DFT results

B2GP-PLYP-D3(BJ)//ωB97X-D3(BJ) predicts that the gas-phase dissociation InMe(SMe) → InMe + SMe (remark: not checked against measurements) has a bond dissociation energy at 0 K of 1.55 eV.